First-principles data

With PBEsol on r²SCAN geometries, we obtain for the mean line of the regular N atoms inside the electrode in a stack of TaN(001)/m-HfO2(001)/TaN(001) stack (remark: one small model of the interface; the stack has a lower, rebuilt form) a σ of the initial-state N 1s core-level shifts over atoms of 0.23 eV.